Computed values

HSE06 gives a Mo atom occupying an Al lattice site in wurtzite AlN in #186 (charge -1, spin 2, about C1 symmetry, nucleus: Al with 4 N at 1.86 to 1.91 Å, 3.17 Å from the atom with the most spin) an atomic spin population (Voronoi partitioning) of 0.019 electrons, a l = 0 projected spin population in the atom's PAW sphere of 0.003 electrons, a p-orbital spin population in the atom's PAW sphere of 0.004 electrons and a d-orbital spin population in the atom's PAW sphere of 0.003 electrons.
PBEsol on HSE06 geometries gives a pair made of a Lu atom occupying a Hf lattice site and an Y atom occupying a Hf lattice site in monoclinic HfO₂ in #14 (charge -1, spin 1/2, about C1 symmetry, nucleus: Y with 7 O at 2.17 to 2.34 Å, part of the defect, 2.34 Å from the atom with the most spin) (remark: this charge is never the stable one) an atomic spin population (Voronoi partitioning) of -0.005 electrons.